Computed values

At the r²SCAN level, YRh2GaPb (P4/nmm) (remark: without LO-TO splitting) shows a highest zone-center phonon frequency of 221 cm⁻¹.
According to r²SCAN, MnPt7 (I4/mmm) has a density of states within about 0.2 eV of the Fermi level of 0.948 states/eV per atom, a spin polarisation near the Fermi level of 18.06 % and a largest spin moment on one atom of 4.014 μB.
According to r2SCAN+D3(BJ), TlBi2 (P6/mmm) has a volume of 31.4 Å³ per atom.
According to r²SCAN, CdIr2Ga2 (P4/mbm) has a volume of 15.5 Å³ per atom.